Simulation summary

Task: estimate the PBEsol result for the (100) surface plane of Rb₃Mn₂Br₇ [I4/mmm, No. 139] (slab thickness = 7.9 Å) (remark: not the ground state).
Answer: magnetization M 0.83 μB/atom

Task: estimate the r2SCAN result for the (100) surface plane of Sr₂GdO₄ [Pbam, No. 55] (slab thickness = 9.2 Å).
Answer: magnetization M 0.86 μB/atom

Task: estimate the PBEsol result for Fe₂Pd₃Ni₇ [Cmmm, No. 65].
Answer: magnetization M 0.95 μB/atom

Task: estimate the r2SCAN+rVV10 result for the (112̄0) surface plane of CoOsF₆ [R3̄, No. 148] (slab thickness = 10.4 Å).
Answer: magnetization M 0.75 μB/atom